When H solute at the Σ5 (310)[001] STGB in bcc Mo (interstitial, 6.37 solute atoms per nm²) is calculated with r²SCAN + Landauer transport (remark: this method missed its lab check on pure metals' clean boundaries), the specific resistance added to the clean boundary's is 0.149 fΩ m², the specific resistance is 0.815 fΩ m², the mean electron reflection probability is 50.0 % and the Landauer conductance per area is 0.6136 ×10¹⁵ S/m².
When O at the Σ9 (114)[1-10] symmetric tilt grain boundary in fcc Cu (interstitial, 0.92 solute atoms per nm²) is calculated with LAK + Landauer transport (remark: the same calculation in r2SCAN missed its lab check on pure metals' clean boundaries; a lower structure may exist; may not be converged), the specific resistance added to the clean boundary's is 0.103 fΩ m², the specific resistance is 0.225 fΩ m², the mean electron reflection probability is 20.3 % and the Landauer conductance per area is 0.9004 ×10¹⁵ S/m².